First-principles data

Compound & Case & Theory & Remark & Result \\
\hline
bare ruthenium(0001) & bis(hexafluoroacetylacetonato)copper adsorbed on a full inhibitor layer of aniline (bound by aniline → C6H6N* + ½ H2; 1.9 per nm²), less one molecule per cell,, supercell area 1.57 nm², p$_{gas}$ = 10 Pa & transition-state theory on r²SCAN+rVV10 & not checked against measurements; with estimated vibrations & log10 of the equilibrium fractional coverage by the intact molecule, ignoring reactions (250 °C) 0.0 \\
NH-covered TiN(111) with one group on every site that the next nitrogen layer would occupy & MoF6 adsorbed, supercell area 0.93 nm², p$_{gas}$ = 10 Pa & transition-state theory on rev-vdW-DF2//r²SCAN+rVV10 & not checked against measurements; crowded by its periodic images; the adsorbed molecule is an ion & log10 of the equilibrium fractional coverage by the intact molecule, ignoring reactions (250 °C) 0.0 \\
methylated amorphous SiO2 (a model of SiOCH), with 2.8 Si-CH3 and 1.4 OH per nm² & bis(hexafluoroacetylacetonato)copper adsorbed on a full inhibitor layer of (dimethylamino)trimethylsilane (bound by SiMe3(NMe2) + H* → SiC3H9* + C2H7N; 0.7 per nm²), 1.45 nm² cell, gas at 10 Pa & transition-state theory on HSE06-D3(BJ)//r²SCAN+rVV10 & not checked against measurements; crowded by its periodic images; one patch of a glass that a learned potential made; the slab may have a lower form; with estimated vibrations & log10 of the equilibrium fractional coverage by the intact molecule, ignoring reactions (250 °C) -7.2 \\
bare tungsten(110) & MoCl5 adsorbed on a full inhibitor layer of (3-aminopropyl)triethoxysilane (bound by APTES → SiC7H18NO2* + C2H5O*; 1.3 per nm²), supercell area 1.48 nm², p$_{gas}$ = 10 Pa & transition-state theory on rev-vdW-DF2//r²SCAN+rVV10 & not checked against measurements; the adsorbed precursor is ionized, so this holds only at about one per cell; the reference layer relaxed to a lower form; with estimated vibrations & log10 of the equilibrium fractional coverage by the intact molecule, ignoring reactions (400 °C) 0.0 \\
amorphous HfO$_2$ with 6.7×10¹⁴ OH/cm² & tetrakis(dimethylamido)hafnium adsorbed on a full inhibitor layer of FC6H4NH2 (bound by FC6H4NH2 + OH* → C6H5NF* + H2O; 3.3 per nm²), supercell area 1.19 nm², p$_{gas}$ = 10 Pa & transition-state theory on r²SCAN+rVV10 & not checked against measurements; one patch of a glass that a learned potential made; with estimated vibrations & log10 of the equilibrium fractional coverage by the intact molecule, ignoring reactions (250 °C) -7.8 \\
amorphous Si$_3$N$_4$ with 4.3×10¹⁴ cm⁻² NH$_2$ and 4.3×10¹⁴ cm⁻² NH & bis(N,N'-diisopropylacetamidinato)cobalt adsorbed, supercell area 2.33 nm², p$_{gas}$ = 10 Pa & transition-state theory on ωB97M-V//r²SCAN+rVV10 & not checked against measurements; one patch of a glass that a learned potential made; the slab has a lower form & log10 of the equilibrium fractional coverage by the intact molecule, ignoring reactions (250 °C) -2.8 \\
Si(100)-(2×1) surface with one OH and one H per dimer and all OH groups aligned on one side of the row & tetrakis(dimethylamido)hafnium adsorbed on a full inhibitor layer of (dimethylamino)trimethylsilane (bound by SiMe3(NMe2) + H* → SiC3H9* + C2H7N; 3.4 per nm²), supercell area 1.18 nm², p$_{gas}$ = 10 Pa & transition-state theory on optB88-vdW//r²SCAN+rVV10 & not checked against measurements; with estimated vibrations & log10 of the equilibrium fractional coverage by the intact molecule, ignoring reactions (250 °C) -8.4 \\
bare copper(100) & bis(ethylcyclopentadienyl)ruthenium adsorbed on a full inhibitor layer of (dimethylamino)trimethylsilane (bound by SiMe3(NMe2) → SiC5H14N* + ½ H2; 2.0 per nm²), supercell area 1.01 nm², p$_{gas}$ = 10 Pa & transition-state theory on optB88-vdW//r²SCAN+rVV10 & not checked against measurements; crowded by its periodic images; with estimated vibrations & log10 of the equilibrium fractional coverage by the intact molecule, ignoring reactions (250 °C) -5.1 \\
amorphous Si$_2$N$_2$O functionalized with NH$_2$ at 1.7/nm², OH at 3.4/nm² and NH at 3.4/nm² & tetrakis(tert-butoxo)hafnium adsorbed, supercell area 1.18 nm², p$_{gas}$ = 10 Pa & transition-state theory on HSE06-D3(BJ)//r²SCAN+rVV10 & not checked against measurements; a lower, reacted state exists; crowded by its periodic images; one patch of a glass that a learned potential made; the slab has a lower form & log10 of the equilibrium fractional coverage by the intact molecule, ignoring reactions (250 °C) -6.7 \\
Mo(110), with half a layer of O in threefold hollows (2×1) & MoCl5 adsorbed on a full inhibitor layer of aniline (bound by aniline → C6H6N* + ½ H2; 3.9 per nm²), less one molecule per cell,, 1.82 nm² cell, gas at 10 Pa & transition-state theory on r²SCAN+rVV10 & not checked against measurements; the adsorbed precursor is ionized, so this holds only at about one per cell; with estimated vibrations & log10 of the equilibrium fractional coverage by the intact molecule, ignoring reactions (400 °C) -3.6 \\
4H-SiC(0001) slab with every top-layer silicon atom terminated by one hydrogen atom & tetrakis(tert-butoxo)hafnium adsorbed, supercell area 1.56 nm², p$_{gas}$ = 10 Pa & transition-state theory on ωB97M-V//r²SCAN+rVV10 & not checked against measurements; on the hexagonally stacked one of this polytype's two terraces & log10 of the equilibrium fractional coverage by the intact molecule, ignoring reactions (250 °C) -7.3 \\
germanium (100) surface, 2×1 dimer reconstruction, with one hydrogen atom on each dimer atom & tricarbonyl(trimethylenemethane)ruthenium adsorbed, supercell area 1.28 nm², p$_{gas}$ = 10 Pa & transition-state theory on optB88-vdW//r²SCAN+rVV10 & not checked against measurements & log10 of the equilibrium fractional coverage by the intact molecule, ignoring reactions (250 °C) -8.7 \\
amorphous Ta$_2$O$_5$ with 4.7 OH nm⁻² after the reaction O-H* + MoOCl$_4$ → O-MoOCl$_3$* + HCl & H2 adsorbed, supercell area 1.27 nm², p$_{gas}$ = 10 Pa & transition-state theory on HSE06-D3(BJ)//r²SCAN+rVV10 & not checked against measurements; one patch of a glass that a learned potential made; the precursor's own reaction is doubtful; the slab has a lower form & log10 of the equilibrium fractional coverage by the intact molecule, ignoring reactions (250 °C) -7.6 \\
amorphous MoO3 with 4.1 OH per nm² (a model of molybdenum's native oxide), carrying the product of MoOCl4 → MoOCl3* + Cl* & H2 adsorbed, 1.46 nm² cell, gas at 10 Pa & transition-state theory on HSE06-D3(BJ)//r²SCAN+rVV10 & not checked against measurements; one patch of a glass that a learned potential made; the precursor's own reaction is doubtful & log10 of the equilibrium fractional coverage by the intact molecule, ignoring reactions (250 °C) -6.6 \\
bare cobalt(0001) & bis(ethylcyclopentadienyl)ruthenium adsorbed on a full inhibitor layer of butylphosphonic acid (bound by BuPO3H2 → PC4H10O3* + ½ H2; 5.4 per nm²), less one molecule per cell,, supercell area 1.47 nm², p$_{gas}$ = 10 Pa & transition-state theory on optB88-vdW//r²SCAN+rVV10 & not checked against measurements; with estimated vibrations & log10 of the equilibrium fractional coverage by the intact molecule, ignoring reactions (250 °C) -5.8 \\
AlN(0001), with NH2 on three in four of the top Al atoms and NH3 on the rest, carrying the product of N-H* + RuCp2 → N-Ru(C5H5)* + CpH & H2 adsorbed, supercell area 1.00 nm², p$_{gas}$ = 10 Pa & transition-state theory on r²SCAN+rVV10 & not checked against measurements; the polar slab has an unscreened field; the reference surface relaxed to a lower form & log10 of the equilibrium fractional coverage by the intact molecule, ignoring reactions (250 °C) -7.5 \\